At the DFT-PBEsol level, SrMg2H6 (#162) ((11-20) in-plane biaxial strain of -2.25%) shows a lowest optical phonon at the zone centre (negative if imaginary) of -61.05 cm⁻¹.
At the DFT-r2SCAN level, Ti2V3CN4 (#187) shows a lowest optical phonon at the zone centre (negative if imaginary) of 113.9 cm⁻¹.
According to DFT-PBEsol, MgYIr2Ga2 (P-3m1) (-2% biaxial strain in the (0001) plane) has a lowest optical phonon at the zone centre (negative if imaginary) of 70.47 cm⁻¹.
At the DFT-r2SCAN level, Zr4RuCu (#65) ((100) in-plane biaxial strain of +1%) shows a lowest optical phonon at the zone centre (negative if imaginary) of 93.63 cm⁻¹.